First-principles data

Formula, Space group, System, Method, Result
AgBC4N4, P-43m, "-3% uniaxial strain along [001], other dimensions held", r²SCAN, "strain energy per atom 2.154 meV per atom; uniaxial stress (+ tensile, − compressive) -1.239 GPa"
monoclinic Zn2Sn2As3Sb, "C2, No. 5", -1.6% biaxial strain in the (001) plane, SG4, strain energy per atom 4.230 meV per atom; mean in-plane normal stress in the tension-positive convention -1.573 GPa